the CF₃CCF₂ + F⁻ channel of DEA to gaseous C₃F₆ (parent molecule: hexafluoropropene) was studied in PBE0-D3(BJ)//ωB97X-D3(BJ) (remark: not checked against measurements), where its 0 K thermochemical threshold energy equals 1.79 eV. Hf₀.₅Zr₀.₅O₂:La (Pca2₁, 6.25% cation-site substitution, 1.56% of O sites vacant for charge balance) ((111)-oriented film, ε = -2% (biaxial), one Hf₁₅Zr₁₅La₂O₆₃ special quasirandom structure, monodomain, x1 along the long cell axis, x3 along P referenced to fluorite) was studied in DFT (PBEsol) (remark: not checked against measurements), where its e33 equals -1.65 C m⁻², its e31 equals -1.00 C m⁻², its e32 equals -1.73 C m⁻², its e15 equals -0.10 C m⁻² and its e24 equals 0.72 C m⁻². Within r2SCAN+rVV10, Y–Ce co-doped polar o-phase HfO₂ (Pca2_1) with Y on 6.25% and Ce on 3.12% of cation sites, compensated by vacancies on 1.56% of O sites (unstressed, a single quasi-random Hf₂₉Y₂CeO₆₃ supercell, uniform P reversal in which polar and spacer layers trade places) (remark: not checked against measurements) is found to have a ΔE between final and initial polarization states, E_final − E_initial, with dopants kept on their original sites of 21.2 meV per formula unit and a ½ΔP on switching, c-axis component of 46.6 μC/cm2. the elementary step SiCl₃F* + * → SiCl₃* + F* on tetragonal WSi₂(112) with Si termination was studied in harmonic transition-state theory on optB88-vdW//rev-vdW-DF2 (remark: the same calculation in rev-vdW-DF2 missed its lab check on barriers; a lower path, on which other bonds change too, may exist; only an estimate, as no saddle converged), where its 200 °C forward rate constant, log10(k/s⁻¹) equals 4.7, its 300 °C forward rate constant, log10(k/s⁻¹) equals 6.0, its 400 °C forward rate constant, log10(k/s⁻¹) equals 7.0, its log10 of the reverse rate constant in s⁻¹ at 300 °C, per site at unit coverages equals -5.0 and its reactive sticking coefficient at 300 °C (log10) equals -6.1. The band of the bend of NH bonded to two Si (the higher in wavenumber of 2 such; one mode per cell) at the reacting site before the step N-H* + Hf(NMe2)4 → N-Hf(NMe2)3* + HNMe2 on (0001) surface of β-Si₃N₄ bearing 6.0 NH₂ and 6.0 NH per square nanometer (supercell cross-section 1.5 nm²) was studied in r2SCAN+rVV10 (remark: not checked against measurements), where its IIR per cell (E ⊥ surface) equals 14 km/mol. α-cristobalite SiO₂(101) (4.9 single silanols per nm²) with adsorbed GeI₄ (associative (non-dissociative) adsorption at 0.61 nm⁻²) was studied in r2SCAN+rVV10 (remark: this method missed its lab check), where its Ead (negative values indicate attraction to the surface) equals -0.67 eV. The reaction Hf(NEtMe)4 → Hf(NEtMe)3* + NEtMe* (Hf(NEtMe)4 = tetrakis(ethylmethylamido)hafnium) at a full inhibitor layer of butanethiol (bound by BuSH → C4H9S* + ½ H2; 5.7 per nm²) on clean ruthenium (0001) surface (simulation cell cross-section 1.57 nm²) was studied in r2SCAN+rVV10 (remark: not checked against measurements; a surface atom is drawn up, over an unknown barrier; the top may be a constrained point on the way into the layer), where its energy of the transition state with respect to the separated reactants equals 7.29 eV and its change in transition-state energy on inhibition, inhibited minus uninhibited, most favourable site on each surface equals 10.37 eV. AlH(CH₃)₂* dissociation to Al(CH₃)₂* + H* on the (110) face of the γ phase of TiAl, Al-terminated was studied in RPBE//rev-vdW-DF2 (remark: this method puts whole depositions too far uphill), where its ΔrE for separately adsorbed species equals -0.26 eV.